First-principles data

4H-silicon carbide [P63mc], Mn_Si center, Wyckoff 2a site, 4-fold coordinated by C, mean neighbour distance 1.88 Å / DFT (r2SCAN) / unpaired electron number in the q = +1 state 2 / unpaired electron number in the q = 0 state 3 / unpaired electron number in the q = -1 state 4 / unpaired electron number in the q = -2 state 5 / μ_Mn in the PAW sphere at defect charge state q = +1 2.24 Bohr magnetons / μ_Mn in the PAW sphere at defect charge state q = 0 2.90 Bohr magnetons